anisotropic Eliashberg theory in PBEsol gives Sn3As2Te (P-3m1) an anisotropic Eliashberg Tc of 3.8 K.